Calculations on AsBr₃Ca₃ (Pm3̄m) with HSE yield a calculated smallest direct gap of 2.541 eV.
Calculations on Mg2V2O7 (P-1) (+1.6% uniaxial strain along [100], other dimensions held) with HSE yield a calculated smallest direct gap of 4.331 eV.
With HSE, we obtain for Ca₆S₃SeTe₂ (C2) (fixed Sr₆Te₂S₃Se cell) a calculated smallest direct gap of 3.256 eV.
Calculations on Al₂AsP (P3m1) (at p = 0.5 GPa) with HSE yield a calculated smallest direct gap of 2.784 eV.
With LDA, we obtain for BeTe₂Zn (R3m) ((0001)-plane biaxial strain: +3%) a calculated smallest direct gap of 1.727 eV.
With optB86b-vdW, we obtain for Be₄O₃S (Amm2) ((001)-plane biaxial strain: +1%) a calculated smallest direct gap of 3.077 eV.
Calculations on In₂MgO₆Zn₂ (R3m) ((112̄0)-plane biaxial strain: -2%) with GGA-PBEsol yield a calculated smallest direct gap of 1.055 eV.
Calculations on I₂K₂NaORb (I4mm) with HSE yield a calculated smallest direct gap of 2.482 eV.
With HSE, we obtain for InO₆Rb₃Tl₂ (C2/m) (fixed Cs₃Tl₂InO₆ cell) a calculated smallest direct gap of 2.095 eV.
With DD-r²SCANH, we obtain for Si3GeO8 (Pmmm) a calculated smallest direct gap of 8.078 eV.
With LDA, we obtain for AuBaNaSeTe (P2) a calculated smallest direct gap of 2.082 eV.
With r²SCAN, we obtain for BiInO₄ (P2/c) ((001)-plane biaxial strain: +3%) (remark: doubtful: the gap is so narrow that the bands may be crossed or inverted) a calculated smallest direct gap of 0.057 eV.
Calculations on Cd₃HgSe₄ (P3m1) (fixed Cd₃HgS₄ cell) with HSE yield a calculated smallest direct gap of 1.235 eV.
Calculations on Hg₂S₅Zn₃ (R3m) (under uniaxial strain of +1% in the [112̄0] direction) with GGA-PBEsol yield a calculated smallest direct gap of 0.505 eV.
With HSE, we obtain for HgMg₂Se₅Zn₂ (R3m) (fixed Mg₂HgZn₂S₅ cell) a calculated smallest direct gap of 1.949 eV.
With PBEsol+D3, we obtain for mercury(I) iodide (HgI) (I4/mmm) a calculated smallest direct gap of 1.972 eV.
Experimentally, As2S3 (phase not stated) has a smallest direct gap of 2.9 eV (single crystal, 10 K, strong direct-transition edge, optical absorption). Calculations on arsenic(III) sulfide (As₂S₃) (Pnma) with HSE06+D3(BJ) yield a calculated smallest direct gap of 1.827 eV.
With evGW0@r²SCAN, we obtain for In₂N₄ScY (R3̄m) a calculated smallest direct gap of 2.878 eV.
Calculations on HgO₈W₂Zn₃ (P1) (under uniaxial strain of +2.4% in the [001] direction) with HSE yield a calculated smallest direct gap of 2.126 eV.
Calculations on MgSe₃Zn₂ (I4̄m2) ((001)-plane biaxial strain: -1%) with HSE yield a calculated smallest direct gap of 2.771 eV.
In the lab, SiC (cubic, F-43m) shows a smallest direct gap of 6.0 eV (300 K). Calculations on silicon carbide (SiC) (P3m1) with r²SCAN+D3(BJ)-ATM yield a calculated smallest direct gap of 3.282 eV.
When unstrained TiO2 (anatase, I41/amd) is measured, the smallest direct gap is 3.5 eV. Calculations on anatase TiO2 (I41/amd) (+0.8% uniaxial strain along [001]) with DD-RSH-CAM yield a calculated smallest direct gap of 5.056 eV.
With B3PW91, we obtain for strontium arsenide (Sr₃As₂) (P3̄m1) a calculated smallest direct gap of 1.761 eV.
Calculations on AlGaInP₃ (P3m1) with M06-2X yield a calculated smallest direct gap of 4.608 eV.